Relaxed structures from a DFT study of interstitial H near the interface of pseudomorphic Al0.5Ga0.5N on GaN(0001)

They can include metastable forms and reference structures, such as a clean host or a free molecule. Learned potentials proposed many of the starting structures, and made any amorphous part.

A periodic cell (Al40Ga120HN160, charge +1), relaxed in r2SCAN:
321
Lattice="12.7344 0 0 0 11.0283 0 0 0 25.6158" pbc="T T T"
N 0.002 1.84 0.733
N 3.18 1.825 0.725
N 6.365 1.84 0.732
N 9.547 1.838 0.682
N 1.578 4.601 0.725
N 7.954 4.593 0.681
N 11.142 4.596 0.728
N 3.183 7.352 0.733
N 6.362 7.35 0.682
N 9.55 7.353 0.727
N 12.731 7.352 0.683
N 1.591 10.11 0.729
N 4.773 10.108 0.683
N 7.959 10.111 0.727
N 11.139 10.11 0.682
N 4.781 4.6 0.759
Ga 11.134 0.916 1.345
Ga 9.542 3.673 1.345
Ga 7.952 6.43 1.344
Ga 6.362 9.186 1.345
Ga 12.725 9.188 1.346
Ga 1.587 0.915 1.377
Ga 4.777 0.908 1.365
Ga 7.965 0.922 1.357
Ga 3.175 3.673 1.368
Ga 6.378 3.677 1.373
Ga 12.727 3.676 1.377
Ga 1.582 6.442 1.366
Ga 4.781 6.444 1.373
Ga 11.145 6.437 1.357
Ga 3.188 9.195 1.36
Ga 9.555 9.194 1.355
N 1.589 0.918 3.321
N 4.775 0.916 3.313
N 7.959 0.92 3.308
N 11.139 0.918 3.3
N 3.18 3.675 3.315
N 6.369 3.676 3.318
N 9.547 3.676 3.3
N 12.731 3.676 3.321
N 1.588 6.436 3.314
N 4.775 6.437 3.318
N 7.955 6.432 3.3
N 11.143 6.434 3.308
N 3.184 9.192 3.31
N 6.364 9.189 3.3
N 9.551 9.191 3.306
N 12.73 9.19 3.301
Ga 6.368 1.837 3.948
Ga 9.55 1.839 3.943
Ga 12.728 1.836 3.949
Ga 4.775 4.596 3.948
Ga 7.96 4.597 3.947
Ga 11.137 4.596 3.945
Ga 3.182 7.355 3.949
Ga 6.369 7.354 3.947
Ga 9.548 7.352 3.938
Ga 12.73 7.355 3.948
Ga 1.588 10.106 3.946
Ga 4.776 10.107 3.949
Ga 7.957 10.109 3.939
Ga 11.141 10.11 3.942
Ga 3.183 1.836 3.951
Ga 1.589 4.597 3.951
N 3.183 1.838 5.903
N 6.366 1.838 5.901
N 9.55 1.839 5.897
N 12.732 1.838 5.902
N 1.59 4.596 5.903
N 4.774 4.596 5.901
N 7.958 4.596 5.899
N 11.14 4.596 5.898
N 3.182 7.353 5.902
N 6.367 7.353 5.899
N 9.549 7.352 5.894
N 12.732 7.353 5.9
N 1.59 10.108 5.9
N 4.774 10.109 5.901
N 7.957 10.11 5.894
N 11.142 10.11 5.896
Ga 1.589 0.918 6.535
Ga 4.775 0.919 6.534
Ga 7.958 0.919 6.532
Ga 11.14 0.919 6.532
Ga 3.182 3.677 6.535
Ga 6.366 3.676 6.534
Ga 9.549 3.676 6.532
Ga 12.731 3.676 6.534
Ga 1.59 6.434 6.534
Ga 4.774 6.434 6.534
Ga 7.959 6.434 6.532
Ga 11.139 6.434 6.532
Ga 3.182 9.19 6.536
Ga 6.367 9.191 6.532
Ga 9.549 9.19 6.529
Ga 12.732 9.191 6.533
N 1.59 0.92 8.491
N 4.774 0.92 8.489
N 7.957 0.919 8.489
N 11.142 0.92 8.487
N 3.182 3.677 8.49
N 6.365 3.676 8.491
N 9.549 3.677 8.487
N 12.733 3.676 8.491
N 1.591 6.433 8.489
N 4.774 6.433 8.491
N 7.958 6.434 8.486
N 11.141 6.434 8.489
N 3.182 9.19 8.492
N 6.366 9.191 8.487
N 9.549 9.191 8.486
N 12.733 9.191 8.487
Ga 3.183 1.839 9.12
Ga 6.365 1.838 9.121
Ga 9.55 1.839 9.116
Ga 12.732 1.838 9.122
Ga 1.591 4.596 9.12
Ga 4.773 4.595 9.122
Ga 7.959 4.596 9.118
Ga 11.14 4.595 9.12
Ga 0 7.353 9.118
Ga 3.181 7.351 9.122
Ga 6.367 7.353 9.118
Ga 9.548 7.353 9.118
Ga 1.589 10.11 9.121
Ga 4.776 10.111 9.118
Ga 7.957 10.109 9.118
Ga 11.142 10.11 9.116
N 3.185 1.841 11.078
N 6.364 1.838 11.082
N 9.552 1.84 11.072
N 12.732 1.838 11.082
N 1.594 4.596 11.078
N 4.771 4.594 11.083
N 7.96 4.597 11.074
N 11.14 4.594 11.08
N 0.002 7.354 11.074
N 3.18 7.35 11.082
N 6.368 7.354 11.074
N 9.547 7.352 11.076
N 1.588 10.11 11.08
N 4.777 10.112 11.075
N 7.956 10.108 11.077
N 11.143 10.111 11.072
Ga 1.593 0.921 11.704
Ga 4.772 0.919 11.714
Ga 7.961 0.919 11.699
Ga 11.139 0.918 11.71
Ga 0.001 3.678 11.704
Ga 3.18 3.676 11.716
Ga 6.368 3.678 11.703
Ga 9.548 3.675 11.71
Ga 1.588 6.432 11.714
Ga 4.777 6.434 11.703
Ga 7.957 6.433 11.71
Ga 11.142 6.435 11.699
Ga 3.184 9.192 11.698
Ga 6.365 9.19 11.71
Ga 9.551 9.191 11.7
Ga 12.73 9.19 11.71
N 1.625 0.939 13.663
N 4.742 0.903 13.686
N 7.992 0.937 13.654
N 11.11 0.901 13.678
N 0.033 3.697 13.663
N 3.152 3.659 13.692
N 6.397 3.697 13.662
N 9.519 3.658 13.677
N 1.559 6.414 13.686
N 7.929 6.417 13.677
N 4.808 6.451 13.663
N 11.172 6.454 13.654
N 3.215 9.21 13.653
N 6.337 9.174 13.678
N 9.582 9.21 13.656
N 12.701 9.174 13.678
Al 3.184 1.84 14.263
Ga 6.372 1.837 14.261
Al 9.551 1.839 14.255
Ga 12.731 1.838 14.262
Al 1.592 4.596 14.262
Ga 4.777 4.597 14.271
Al 7.963 4.599 14.251
Ga 11.14 4.6 14.263
Ga 3.184 7.357 14.26
Al 6.372 7.355 14.251
Ga 9.552 7.355 14.268
Al 12.73 7.355 14.252
Ga 1.591 10.107 14.263
Al 4.777 10.107 14.251
Ga 7.961 10.111 14.267
Al 11.141 10.11 14.255
N 7.932 4.581 16.148
N 6.341 7.337 16.148
N 12.695 7.337 16.149
N 4.744 10.086 16.149
N 3.151 1.824 16.176
N 9.518 1.821 16.154
N 0.024 1.853 16.222
N 6.403 1.853 16.222
N 1.563 4.576 16.176
N 11.168 4.617 16.224
N 3.213 7.376 16.222
N 9.58 7.372 16.23
N 1.62 10.123 16.224
N 7.99 10.128 16.229
N 11.108 10.092 16.154
N 4.804 4.613 16.252
Al 1.581 0.913 16.773
Ga 4.784 0.905 16.775
Al 7.969 0.92 16.789
Ga 11.13 0.913 16.794
Ga 3.177 3.674 16.793
Al 6.389 3.673 16.77
Ga 9.544 3.672 16.792
Al 12.722 3.673 16.773
Ga 1.581 6.449 16.775
Ga 7.955 6.431 16.793
Al 11.144 6.438 16.79
Al 4.783 6.456 16.77
Al 3.187 9.197 16.787
Ga 6.365 9.188 16.792
Al 9.555 9.193 16.792
Ga 12.722 9.188 16.792
N 1.606 0.922 18.666
N 4.763 0.884 18.736
N 7.997 0.941 18.687
N 0.01 3.689 18.666
N 6.432 3.687 18.666
N 1.552 6.442 18.736
N 4.817 6.487 18.666
N 11.176 6.454 18.688
N 3.219 9.214 18.686
N 9.586 9.212 18.689
N 11.108 0.901 18.758
N 3.153 3.66 18.849
N 9.521 3.656 18.756
N 7.928 6.414 18.758
N 6.343 9.175 18.756
N 12.696 9.175 18.756
Ga 4.877 4.655 19.235
Al 3.179 1.746 19.25
Ga -0.001 1.839 19.323
Ga 6.383 1.836 19.322
Al 9.548 1.836 19.327
Al 1.509 4.639 19.25
Al 7.973 4.595 19.326
Ga 11.137 4.603 19.328
Ga 3.188 7.366 19.322
Al 6.377 7.365 19.326
Ga 9.559 7.361 19.328
Al 12.718 7.362 19.326
Ga 1.59 10.102 19.327
Al 4.779 10.096 19.325
Ga 7.972 10.117 19.328
Al 11.134 10.109 19.328
Ga 3.191 3.681 21.129
N 3.15 1.782 21.164
N 9.515 1.819 21.221
N 1.526 4.596 21.164
N 4.834 4.631 21.233
N 7.923 4.574 21.219
N 6.33 7.332 21.219
N 12.701 7.332 21.22
N 4.739 10.091 21.22
N 11.107 10.091 21.221
N 0.036 1.86 21.287
N 6.394 1.858 21.286
N 11.177 4.614 21.291
N 3.214 7.368 21.285
N 9.582 7.371 21.291
N 1.623 10.13 21.29
N 7.99 10.13 21.291
Al 1.59 0.921 21.865
Ga 4.776 0.911 21.866
Al 7.965 0.922 21.864
Ga 11.132 0.914 21.863
Al 0 3.675 21.865
Al 6.379 3.674 21.862
Ga 9.543 3.671 21.864
Ga 1.583 6.439 21.867
Al 4.779 6.446 21.862
Ga 7.952 6.43 21.863
Al 11.146 6.438 21.865
Al 3.188 9.195 21.864
Ga 6.361 9.187 21.864
Al 9.555 9.194 21.865
Ga 12.723 9.188 21.864
H 3.116 3.639 23.037
N 1.634 0.943 23.759
N 4.735 0.9 23.823
N 7.991 0.944 23.758
N 11.111 0.903 23.821
N 0.042 3.702 23.759
N 6.396 3.699 23.755
N 9.515 3.656 23.82
N 1.555 6.409 23.823
N 4.809 6.449 23.756
N 7.923 6.413 23.82
N 11.178 6.455 23.759
N 3.219 9.207 23.758
N 6.332 9.171 23.82
N 9.586 9.214 23.758
N 12.699 9.172 23.82
N 3.144 3.654 24.046
Ga 0.005 1.842 24.401
Ga 6.372 1.841 24.402
Al 9.547 1.837 24.402
Ga 4.827 4.626 24.446
Al 7.96 4.595 24.402
Ga 11.14 4.601 24.396
Ga 3.187 7.355 24.402
Al 6.367 7.354 24.402
Ga 9.554 7.358 24.395
Al 12.725 7.356 24.404
Ga 1.594 10.106 24.397
Al 4.774 10.101 24.404
Ga 7.965 10.114 24.395
Al 11.138 10.11 24.402
Al 3.179 1.777 24.469
Al 1.536 4.623 24.469

A periodic cell (Al40Ga120HN160, charge +1), relaxed in r2SCAN:
321
Lattice="12.7344 0 0 0 11.0283 0 0 0 25.6158" pbc="T T T"
N 3.179 1.839 0.678
N 6.369 1.835 0.725
N 9.545 1.833 0.677
N 12.732 1.841 0.724
N 1.591 4.597 0.686
N 7.955 4.589 0.678
N 11.142 4.595 0.723
N 6.342 7.338 0.662
N 9.54 7.348 0.719
N 12.727 7.35 0.677
N 1.587 10.114 0.725
N 4.767 10.109 0.679
N 7.95 10.1 0.719
N 11.134 10.105 0.677
N 4.784 4.583 0.753
N 3.174 7.366 0.753
Ga 4.768 0.918 1.346
Ga 11.134 0.913 1.34
Ga 9.548 3.667 1.341
Ga 7.947 6.423 1.34
Ga 6.352 9.185 1.34
Ga 12.72 9.188 1.343
Ga 1.59 0.927 1.357
Ga 7.965 0.913 1.354
Ga -0.001 3.678 1.357
Ga 3.165 3.664 1.361
Ga 6.393 3.664 1.381
Ga 1.566 6.426 1.36
Ga 4.772 6.433 1.365
Ga 11.138 6.434 1.352
Ga 3.182 9.219 1.381
Ga 9.55 9.189 1.351
N 1.59 0.921 3.305
N 4.771 0.917 3.298
N 7.957 0.916 3.303
N 11.137 0.917 3.295
N -0.001 3.677 3.305
N 3.178 3.673 3.305
N 6.369 3.673 3.317
N 9.546 3.673 3.295
N 1.584 6.432 3.304
N 4.769 6.431 3.304
N 7.948 6.431 3.291
N 11.139 6.434 3.301
N 3.18 9.195 3.317
N 6.359 9.184 3.292
N 9.548 9.189 3.3
N 12.728 9.188 3.296
Ga 3.181 1.835 3.948
Ga 6.365 1.831 3.945
Ga 9.549 1.836 3.941
Ga 12.728 1.837 3.939
Ga 1.587 4.594 3.95
Ga 4.772 4.591 3.946
Ga 7.961 4.595 3.947
Ga 11.138 4.594 3.938
Ga 3.176 7.352 3.946
Ga 6.363 7.35 3.945
Ga 9.544 7.351 3.936
Ga 12.726 7.354 3.945
Ga 1.582 10.111 3.945
Ga 4.776 10.11 3.948
Ga 7.954 10.104 3.937
Ga 11.138 10.109 3.94
N 3.181 1.837 5.897
N 6.364 1.836 5.895
N 9.548 1.837 5.893
N 12.731 1.837 5.892
N 1.589 4.595 5.898
N 4.772 4.594 5.895
N 7.957 4.595 5.896
N 11.139 4.594 5.891
N 3.18 7.351 5.895
N 6.363 7.351 5.894
N 9.546 7.351 5.889
N 12.73 7.352 5.895
N 1.587 10.109 5.895
N 4.774 10.109 5.896
N 7.955 10.107 5.89
N 11.139 10.108 5.892
Ga 1.587 0.919 6.534
Ga 4.773 0.918 6.535
Ga 7.957 0.916 6.531
Ga 11.139 0.918 6.53
Ga 3.181 3.675 6.535
Ga 6.365 3.675 6.533
Ga 9.549 3.675 6.532
Ga 12.73 3.675 6.532
Ga 1.588 6.433 6.534
Ga 4.772 6.432 6.535
Ga 7.956 6.433 6.532
Ga 11.137 6.432 6.531
Ga 3.18 9.19 6.533
Ga 6.365 9.189 6.533
Ga 9.547 9.189 6.529
Ga 12.73 9.19 6.533
N 1.589 0.919 8.488
N 4.773 0.919 8.486
N 7.957 0.918 8.486
N 11.14 0.919 8.483
N 3.182 3.676 8.486
N 6.365 3.676 8.487
N 9.549 3.676 8.484
N 12.732 3.676 8.487
N 1.589 6.433 8.485
N 4.773 6.433 8.488
N 7.957 6.433 8.484
N 11.139 6.433 8.486
N 3.181 9.19 8.487
N 6.365 9.19 8.485
N 9.548 9.19 8.485
N 12.732 9.19 8.485
Ga 3.182 1.838 9.121
Ga 6.365 1.837 9.122
Ga 9.55 1.838 9.119
Ga 12.73 1.837 9.122
Ga 1.59 4.596 9.12
Ga 4.772 4.594 9.123
Ga 7.958 4.595 9.12
Ga 11.139 4.594 9.122
Ga 3.18 7.352 9.123
Ga 6.366 7.352 9.121
Ga 9.547 7.352 9.122
Ga 12.732 7.353 9.12
Ga 1.588 10.108 9.123
Ga 4.774 10.109 9.121
Ga 7.956 10.108 9.122
Ga 11.141 10.11 9.119
N 3.184 1.84 11.075
N 6.364 1.837 11.079
N 9.552 1.839 11.073
N 12.731 1.837 11.079
N 1.593 4.597 11.074
N 4.772 4.594 11.08
N 7.96 4.597 11.074
N 11.139 4.594 11.079
N 0.001 7.354 11.073
N 3.18 7.351 11.08
N 6.368 7.353 11.075
N 9.547 7.351 11.079
N 1.588 10.108 11.079
N 4.776 10.11 11.074
N 7.955 10.108 11.079
N 11.143 10.111 11.073
Ga 1.592 0.92 11.705
Ga 4.772 0.918 11.715
Ga 7.96 0.92 11.704
Ga 11.139 0.918 11.715
Ga 0 3.677 11.705
Ga 3.18 3.676 11.716
Ga 6.368 3.677 11.706
Ga 9.548 3.675 11.715
Ga 1.588 6.433 11.716
Ga 4.776 6.434 11.706
Ga 7.956 6.432 11.716
Ga 11.143 6.434 11.705
Ga 3.183 9.191 11.706
Ga 6.364 9.189 11.716
Ga 9.551 9.191 11.705
Ga 12.731 9.19 11.715
N 1.623 0.939 13.659
N 4.744 0.902 13.682
N 7.991 0.939 13.658
N 11.112 0.902 13.682
N 0.032 3.696 13.659
N 3.153 3.659 13.684
N 6.399 3.696 13.66
N 9.521 3.659 13.682
N 1.561 6.417 13.684
N 7.928 6.416 13.684
N 4.807 6.453 13.661
N 11.175 6.452 13.659
N 3.215 9.21 13.66
N 6.336 9.173 13.684
N 9.583 9.21 13.658
N 12.703 9.173 13.683
Ga 0.001 1.84 14.273
Al 3.184 1.839 14.26
Ga 6.369 1.839 14.271
Al 9.552 1.839 14.26
Al 1.592 4.596 14.261
Ga 4.777 4.597 14.273
Al 7.961 4.596 14.259
Ga 11.144 4.597 14.272
Al 0 7.354 14.261
Ga 3.185 7.354 14.273
Al 6.368 7.354 14.261
Ga 9.553 7.354 14.271
Ga 1.592 10.112 14.272
Al 4.776 10.111 14.26
Ga 7.962 10.112 14.271
Al 11.143 10.111 14.261
N 3.151 1.821 16.159
N 9.52 1.821 16.158
N 0.031 1.858 16.235
N 6.399 1.856 16.233
N 1.56 4.578 16.159
N 4.807 4.614 16.238
N 7.929 4.577 16.157
N 11.174 4.614 16.234
N 6.336 7.335 16.161
N 12.703 7.335 16.159
N 3.215 7.371 16.238
N 9.583 7.371 16.233
N 1.621 10.129 16.234
N 4.743 10.093 16.157
N 7.991 10.129 16.232
N 11.111 10.092 16.158
Al 1.596 0.924 16.794
Ga 4.769 0.917 16.795
Al 7.966 0.923 16.792
Ga 11.136 0.916 16.797
Al 0.005 3.68 16.794
Ga 3.175 3.672 16.794
Al 6.376 3.679 16.79
Ga 9.546 3.672 16.797
Ga 1.583 6.43 16.795
Al 4.782 6.438 16.794
Ga 7.957 6.429 16.792
Al 11.149 6.437 16.793
Al 3.188 9.198 16.79
Ga 6.362 9.191 16.791
Al 9.557 9.194 16.793
Ga 12.727 9.188 16.797
N 1.628 0.943 18.692
N 7.998 0.941 18.69
N 0.039 3.7 18.693
N 6.409 3.695 18.688
N 4.815 6.457 18.699
N 11.181 6.455 18.692
N 3.219 9.218 18.689
N 9.588 9.212 18.691
N 4.745 0.904 18.761
N 11.113 0.903 18.761
N 3.152 3.659 18.761
N 9.524 3.659 18.761
N 1.56 6.417 18.762
N 7.935 6.415 18.756
N 6.338 9.179 18.756
N 12.703 9.174 18.762
Ga 0.007 1.846 19.325
Al 3.181 1.836 19.323
Ga 6.379 1.841 19.321
Al 9.55 1.837 19.324
Al 1.59 4.595 19.325
Ga 4.788 4.59 19.305
Al 7.962 4.593 19.32
Ga 11.153 4.601 19.325
Ga 3.184 7.366 19.305
Al 6.38 7.36 19.301
Ga 9.564 7.359 19.322
Al 12.73 7.353 19.324
Ga 1.597 10.119 19.322
Al 4.773 10.112 19.32
Ga 7.971 10.117 19.321
Al 11.14 10.11 19.325
N 3.152 1.822 21.222
N 9.518 1.818 21.221
N 1.565 4.581 21.227
N 7.929 4.574 21.219
N 6.357 7.346 21.203
N 12.702 7.335 21.224
N 4.741 10.093 21.219
N 11.107 10.091 21.221
N 0.032 1.862 21.291
N 6.403 1.855 21.289
N 4.817 4.616 21.281
N 11.179 4.615 21.291
N 3.221 7.379 21.282
N 9.586 7.37 21.29
N 1.622 10.134 21.29
N 7.992 10.128 21.289
Al 4.81 6.454 21.722
Ga 3.182 3.671 21.845
Al 6.383 3.674 21.845
Ga 1.582 6.438 21.845
Ga 7.963 6.424 21.846
Al 3.186 9.205 21.846
Ga 6.362 9.197 21.846
Al 1.594 0.929 21.854
Ga 4.771 0.918 21.853
Al 7.969 0.92 21.854
Ga 11.136 0.916 21.856
Al 0.008 3.683 21.859
Ga 9.55 3.669 21.855
Al 11.148 6.435 21.856
Al 9.556 9.193 21.855
Ga 12.724 9.191 21.855
H 3.858 5.908 23.527
N 6.435 3.667 23.75
N 4.738 6.412 23.697
N 4.743 0.904 23.818
N 8.001 0.921 23.753
N 11.11 0.899 23.818
N 1.622 0.958 23.752
N 0.045 3.707 23.758
N 3.169 3.671 23.823
N 9.523 3.652 23.817
N 1.571 6.428 23.823
N 7.894 6.404 23.812
N 11.169 6.452 23.754
N 6.309 9.148 23.812
N 9.581 9.203 23.753
N 12.696 9.173 23.819
N 3.205 9.255 23.75
Al 3.175 1.83 24.398
Ga 6.393 1.805 24.393
Al 9.551 1.83 24.396
Ga 12.731 1.851 24.39
Al 1.588 4.596 24.412
Al 7.973 4.584 24.399
Ga 11.149 4.597 24.39
Al 6.37 7.353 24.402
Ga 9.546 7.352 24.387
Al 12.71 7.354 24.397
Ga 1.567 10.148 24.392
Al 4.77 10.121 24.4
Ga 7.963 10.097 24.387
Al 11.132 10.108 24.396
Ga 4.847 4.424 24.473
Ga 3.063 7.502 24.474

A periodic cell (Al40Ga120HN160, net moment 1 μB), relaxed in r2SCAN:
321
Lattice="12.7344 0 0 0 11.0283 0 0 0 25.6158" pbc="T T T"
N 3.18 1.838 0.67
N 6.37 1.836 0.718
N 9.547 1.835 0.671
N 12.732 1.843 0.718
N 1.589 4.597 0.675
N 4.779 4.593 0.711
N 7.958 4.592 0.669
N 11.143 4.598 0.718
N 3.163 7.366 0.714
N 6.368 7.351 0.662
N 9.55 7.355 0.719
N 12.725 7.354 0.67
N 1.587 10.117 0.717
N 4.772 10.107 0.674
N 7.959 10.109 0.718
N 11.137 10.11 0.672
Ga 4.771 0.921 1.339
Ga 11.134 0.917 1.34
Ga 3.176 3.672 1.342
Ga 9.546 3.669 1.339
Ga 4.79 6.432 1.347
Ga 7.959 6.423 1.344
Ga 6.363 9.189 1.341
Ga 12.72 9.192 1.344
Ga 1.592 0.934 1.357
Ga 7.966 0.92 1.353
Ga 6.381 3.674 1.355
Ga 12.733 3.679 1.354
Ga 1.557 6.414 1.367
Ga 11.138 6.433 1.359
Ga 3.189 9.227 1.377
Ga 9.554 9.194 1.353
N 1.591 0.923 3.302
N 4.771 0.919 3.291
N 7.959 0.92 3.3
N 11.139 0.919 3.292
N 0 3.679 3.301
N 3.179 3.677 3.291
N 6.367 3.678 3.299
N 9.547 3.675 3.292
N 1.585 6.433 3.302
N 4.769 6.438 3.285
N 7.953 6.432 3.292
N 11.141 6.435 3.303
N 3.182 9.195 3.309
N 6.362 9.189 3.291
N 9.55 9.192 3.301
N 12.73 9.19 3.294
Ga 3.183 1.839 3.942
Ga 6.365 1.838 3.937
Ga 9.55 1.839 3.941
Ga 12.729 1.839 3.939
Ga 1.589 4.591 3.947
Ga 4.772 4.595 3.935
Ga 7.959 4.595 3.942
Ga 11.138 4.594 3.939
Ga 3.179 7.354 3.941
Ga 6.365 7.354 3.939
Ga 9.546 7.353 3.939
Ga 12.727 7.356 3.948
Ga 1.583 10.114 3.944
Ga 4.778 10.114 3.946
Ga 7.956 10.11 3.938
Ga 11.139 10.112 3.942
N 3.181 1.839 5.893
N 6.364 1.839 5.89
N 9.548 1.839 5.892
N 12.731 1.839 5.891
N 1.589 4.596 5.895
N 4.772 4.597 5.887
N 7.956 4.596 5.892
N 11.139 4.596 5.891
N 3.18 7.353 5.89
N 6.363 7.352 5.889
N 9.546 7.353 5.891
N 12.731 7.354 5.896
N 1.588 10.111 5.893
N 4.773 10.111 5.894
N 7.955 10.109 5.89
N 11.139 10.11 5.893
Ga 1.588 0.921 6.532
Ga 4.773 0.921 6.532
Ga 7.955 0.919 6.53
Ga 11.139 0.92 6.531
Ga 3.182 3.677 6.531
Ga 6.364 3.677 6.529
Ga 9.548 3.676 6.531
Ga 12.73 3.676 6.532
Ga 1.589 6.434 6.532
Ga 4.772 6.433 6.531
Ga 7.955 6.434 6.53
Ga 11.138 6.433 6.532
Ga 3.18 9.191 6.532
Ga 6.365 9.19 6.531
Ga 9.547 9.191 6.531
Ga 12.73 9.192 6.534
N 1.589 0.919 8.488
N 4.773 0.919 8.485
N 7.956 0.919 8.486
N 11.14 0.919 8.485
N 3.182 3.677 8.485
N 6.364 3.676 8.486
N 9.548 3.676 8.485
N 12.732 3.676 8.488
N 1.59 6.434 8.485
N 4.772 6.433 8.487
N 7.956 6.434 8.484
N 11.139 6.433 8.488
N 3.181 9.19 8.487
N 6.365 9.19 8.484
N 9.548 9.19 8.487
N 12.732 9.191 8.486
Ga 3.182 1.839 9.12
Ga 6.364 1.838 9.121
Ga 9.549 1.839 9.118
Ga 12.731 1.838 9.122
Ga 1.591 4.596 9.119
Ga 4.772 4.595 9.122
Ga 7.957 4.596 9.118
Ga 11.139 4.594 9.122
Ga 3.18 7.352 9.122
Ga 6.365 7.353 9.119
Ga 9.546 7.352 9.121
Ga 12.733 7.353 9.119
Ga 1.588 10.109 9.122
Ga 4.774 10.11 9.119
Ga 7.955 10.109 9.121
Ga 11.141 10.11 9.119
N 3.183 1.839 11.076
N 6.362 1.837 11.081
N 9.55 1.839 11.075
N 12.729 1.837 11.081
N 1.591 4.596 11.076
N 4.77 4.594 11.081
N 7.958 4.596 11.075
N 11.137 4.594 11.081
N -0.001 7.353 11.076
N 3.178 7.351 11.082
N 6.366 7.353 11.076
N 9.545 7.35 11.081
N 1.587 10.108 11.082
N 4.774 10.11 11.076
N 7.953 10.108 11.081
N 11.142 10.11 11.076
Ga 1.591 0.92 11.705
Ga 4.771 0.918 11.715
Ga 7.957 0.92 11.704
Ga 11.138 0.918 11.714
Ga -0.001 3.677 11.704
Ga 3.179 3.675 11.716
Ga 6.366 3.677 11.705
Ga 9.546 3.675 11.714
Ga 1.587 6.432 11.716
Ga 4.774 6.434 11.705
Ga 7.954 6.432 11.715
Ga 11.141 6.434 11.704
Ga 3.182 9.191 11.705
Ga 6.362 9.189 11.715
Ga 9.549 9.191 11.704
Ga 12.73 9.189 11.715
N 1.622 0.937 13.662
N 4.742 0.9 13.686
N 7.989 0.937 13.66
N 11.11 0.901 13.684
N 0.031 3.695 13.661
N 3.151 3.658 13.686
N 6.397 3.694 13.661
N 9.518 3.658 13.684
N 1.559 6.415 13.686
N 7.925 6.415 13.685
N 4.805 6.451 13.663
N 11.173 6.452 13.661
N 3.214 9.208 13.662
N 6.333 9.171 13.686
N 9.58 9.208 13.66
N 12.702 9.172 13.685
Ga 0 1.839 14.27
Al 3.182 1.838 14.261
Ga 6.367 1.838 14.271
Al 9.549 1.838 14.259
Al 1.591 4.595 14.261
Ga 4.775 4.596 14.273
Al 7.957 4.595 14.26
Ga 11.142 4.595 14.27
Al -0.001 7.352 14.26
Ga 3.183 7.353 14.273
Al 6.365 7.352 14.261
Ga 9.55 7.353 14.27
Ga 1.592 10.11 14.272
Al 4.774 10.109 14.261
Ga 7.958 10.11 14.27
Al 11.141 10.109 14.258
N 3.15 1.819 16.159
N 9.516 1.818 16.156
N 0.029 1.855 16.233
N 6.395 1.854 16.234
N 1.558 4.577 16.16
N 4.804 4.612 16.237
N 7.924 4.575 16.158
N 11.171 4.612 16.232
N 6.332 7.332 16.161
N 12.701 7.333 16.159
N 3.212 7.369 16.239
N 9.579 7.369 16.233
N 1.621 10.126 16.236
N 4.74 10.089 16.161
N 7.986 10.125 16.233
N 11.108 10.09 16.156
Al 1.594 0.922 16.791
Ga 4.766 0.914 16.795
Al 7.962 0.92 16.79
Ga 11.133 0.914 16.793
Al 0.003 3.679 16.79
Ga 3.175 3.671 16.796
Al 6.371 3.677 16.791
Ga 9.542 3.67 16.793
Ga 1.583 6.429 16.797
Al 4.778 6.435 16.795
Ga 7.95 6.428 16.794
Al 11.145 6.435 16.789
Al 3.186 9.192 16.794
Ga 6.358 9.185 16.796
Al 9.553 9.193 16.789
Ga 12.724 9.186 16.793
N 1.626 0.941 18.689
N 7.994 0.937 18.686
N 0.035 3.698 18.687
N 6.402 3.694 18.689
N 4.809 6.452 18.697
N 11.177 6.452 18.685
N 3.216 9.209 18.696
N 9.585 9.211 18.685
N 4.742 0.898 18.759
N 11.11 0.901 18.756
N 3.152 3.657 18.762
N 9.519 3.656 18.756
N 1.559 6.416 18.765
N 7.926 6.413 18.758
N 6.334 9.17 18.761
N 12.699 9.173 18.756
Ga 0.004 1.844 19.319
Al 3.179 1.834 19.32
Ga 6.375 1.837 19.318
Al 9.546 1.834 19.319
Al 1.587 4.591 19.32
Ga 4.785 4.594 19.321
Al 7.957 4.59 19.318
Ga 11.149 4.598 19.318
Al 6.366 7.349 19.322
Ga 3.19 7.356 19.322
Ga 9.558 7.358 19.314
Al 12.724 7.352 19.316
Ga 1.593 10.117 19.317
Al 4.771 10.106 19.323
Ga 7.967 10.113 19.319
Al 11.135 10.108 19.319
N 3.149 1.818 21.216
N 9.515 1.815 21.213
N 1.558 4.577 21.22
N 7.928 4.57 21.213
N 6.334 7.327 21.221
N 12.691 7.336 21.211
N 4.738 10.085 21.221
N 11.104 10.091 21.214
N 6.4 1.847 21.282
N 0.028 1.861 21.283
N 4.813 4.611 21.293
N 11.174 4.613 21.282
N 3.214 7.37 21.31
N 9.583 7.372 21.277
N 1.615 10.133 21.284
N 7.989 10.123 21.284
Al 1.591 0.931 21.844
Ga 3.176 3.67 21.848
Al 6.384 3.666 21.845
Ga 1.567 6.429 21.828
Al 4.782 6.433 21.824
Ga 7.964 6.421 21.841
Al 11.139 6.433 21.842
Al 3.179 9.204 21.835
Ga 6.361 9.184 21.849
Ga 12.717 9.19 21.846
Ga 4.768 0.914 21.852
Al 7.967 0.916 21.85
Ga 11.132 0.915 21.851
Al 0.001 3.68 21.852
Ga 9.546 3.665 21.851
Al 9.555 9.191 21.851
N 8.006 0.927 23.745
N 1.617 0.971 23.741
N 0.038 3.707 23.748
N 6.441 3.655 23.74
N 4.999 6.346 23.733
N 11.159 6.443 23.737
N 9.589 9.208 23.747
N 3.188 9.263 23.741
N 4.741 0.893 23.814
N 11.111 0.9 23.811
N 9.527 3.645 23.81
N 3.154 3.659 23.812
N 1.486 6.413 23.8
N 7.975 6.397 23.802
N 6.336 9.162 23.812
N 12.692 9.173 23.814
Al 3.181 1.834 24.393
Ga 6.39 1.811 24.386
Al 9.551 1.831 24.392
Ga 12.725 1.859 24.387
Ga 4.828 4.478 24.392
Al 1.587 4.586 24.401
Al 7.977 4.579 24.391
Ga 11.145 4.593 24.386
Al 6.49 7.365 24.395
Ga 9.569 7.357 24.388
Al 12.65 7.353 24.394
Al 4.782 10.109 24.4
Ga 7.974 10.114 24.387
Al 11.129 10.116 24.394
Ga 1.543 10.189 24.39
H 4.406 6.703 24.478
Ga 2.771 7.595 24.485
